Compound & Space group & Functional & Magnetization M [μB per atom] \\
\hline
UNBr & R-3m & r2SCAN+rVV10 & 0.67 \\
Ca$_2$Mn$_2$Ni$_{15}$ & R-3m & r2SCAN & 0.86 \\
Cu$_2$MnTi$_3$Se$_8$ & R-3m & r2SCAN & 0.35 \\
Ag2CoMnCl6 (silver cobalt manganese chloride) & R3 & r2SCAN+U & 0.20 \\
Ba$_7$Sr$_2$Ag$_2$ & Cm & r2SCAN & 0.00 \\
CaAg$_2$CuF$_6$ & P2$_1$/c & r2SCAN+U & 0.10 \\
TiNbMnCo & P4mm & r2SCAN & 0.26 \\
Y$_3$Ir$_2$Pd & P4/mmm & r2SCAN & 0.00 \\
Ti$_2$Mn$_5$AlB$_2$ & P4/mbm & r2SCAN & 0.88 \\
VCr$_5$Ir$_6$ & Immm & r2SCAN & 0.00 \\
Li3Cr2TiS6 & C2/m & r2SCAN & 0.00 \\
Sc12RuAl3 & P4/mmm & r2SCAN & 0.02 \\
Y6IrGe2 & P-62m & r2SCAN & 0.17 \\
Y$_2$Si & P-62m & r2SCAN & 0.66 \\
Y$_3$S$_2$ & R-3c & r2SCAN & 0.00 \\
Y12Co6Pb & Im-3 & r2SCAN & 0.03 \\
Tl$_3$CaCu$_2$F$_9$ & C2 & r2SCAN+U & 0.00 \\
CaCuGeO4·H2O & P21/c & r2SCAN+U & 0.00 \\
Nb$_2$CoGa$_3$ & P6$_3$/mmc & r2SCAN & 0.00 \\
LiMn$_5$CoP$_4$ & Amm2 & r2SCAN & 1.08 \\
SrIr & P6$_3$/mmc & r2SCAN+rVV10 & 0.00 \\
ZnNiP2O7 & P21/c & r2SCAN+U & 0.00 \\
Ti$_2$MnGa & P4/mmm & r2SCAN & 0.00 \\
LiCe3Pu3S8 & R-3m & r2SCAN & 0.00 \\
Rb$_3$CuCd$_2$F$_9$ & C2/m & r2SCAN & 0.00 \\
Ag$_3$HfCl$_8$ & C222 & r2SCAN+rVV10 & 0.03 \\
Nb$_3$VTe$_6$ & P6$_3$22 & r2SCAN+rVV10 & 0.21 \\
GdNp$_2$O$_2$Se$_3$ & I4/mmm & r2SCAN & 0.00 \\
Pb$_2$NiPdO$_6$ & R3 & r2SCAN+U & 0.00 \\
Mn$_3$Ru & Immm & r2SCAN & 0.00 \\
MnNi$_2$ZnN & P4/mmm & r2SCAN & 0.00 \\
Rb3GdBr2Cl4 & C2 & r2SCAN+rVV10 & 0.70 \\